First-principles data

Task: estimate the r2SCAN with HSE06 band edges result for LaPt2 on AlGaAs2(001) (remark: this method failed its lab check).
Answer: electron injection barrier 0.66 eV and hole injection barrier 1.08 eV

Task: estimate the r2SCAN+rVV10 with HSE06 band edges result for a GdFeO3-type SrRuO3(100) contact on cubic Cu3TaSe4(110) (remark: this method failed a lab check: a barrier's change between two metals on one substrate).
Answer: electron injection barrier 1.81 eV and hole injection barrier 0.59 eV

Task: estimate the r2SCAN+rVV10 with HSE06 band edges result for a cubic ScPd3(100) contact on tetragonal MgF2(110) (remark: this method failed a lab check: a barrier's change between two metals on one substrate).
Answer: electron injection barrier 2.59 eV and hole injection barrier 7.05 eV

Q: What does r2SCAN with HSE06 band edges give for a Ru2Si/ZnSe(110) stack (remark: this method failed a lab check: a barrier's change between two contacts on one III–V crystal; this method failed a lab check: a barrier's change between two nitrides or other such compounds on Si or Ge)?
A: The electron injection barrier is 0.91 eV and the hole injection barrier is 1.38 eV.

Task: estimate the r2SCAN+rVV10 with HSE06 band edges result for a cubic LaCd(110) contact on hexagonal InGaO3(11-20) (remark: this method failed a lab check: a barrier's change between two metals on one substrate).
Answer: electron injection barrier -0.27 eV and hole injection barrier 3.57 eV

Task: estimate the r²SCAN result for Pd(001) contact on GaAs(001) with Ga replaced by Si at the interface (1.56·10¹⁴ at./cm²) (remark: a lone dopant may differ; an idealized interface; this method failed its lab check on Si and Ge).
Answer: n-type Schottky barrier Φ_Bn 0.46 eV and φ_B,p 0.50 eV

Q: What does r2SCAN with HSE06 band edges give for a VGe2/InAlP2(110) stack (remark: this method failed its lab check)?
A: The electron injection barrier is 1.09 eV and the hole injection barrier is 1.14 eV.

Task: estimate the r2SCAN with HSE06 band edges result for NiSb on 6H-SiC(000-1) (remark: this method failed its lab check).
Answer: electron injection barrier 1.17 eV and hole injection barrier 1.74 eV

Q: What does r2SCAN+rVV10 with HSE06 band edges give for R-3m Ti5Al2C3(0001) on F-43m BAs(110) (remark: this method failed a lab check: a barrier's change between two metals on one substrate)?
A: The electron injection barrier is 1.18 eV and the hole injection barrier is 0.57 eV.

Q: What does r2SCAN with HSE06 band edges give for a VGe2/AlGaAs2(001) stack (remark: this method failed its lab check)?
A: The electron injection barrier is 0.95 eV and the hole injection barrier is 0.79 eV.

Q: What does r2SCAN with HSE06 band edges give for EuSi2 on diamond(111) (remark: this method failed its lab check)?
A: The electron injection barrier is 3.94 eV and the hole injection barrier is 1.35 eV.

Q: What does r2SCAN+rVV10 with HSE06 band edges give for CuZn(110) on AlN(11−20) (wurtzite structure)?
A: The electron injection barrier is 3.04 eV.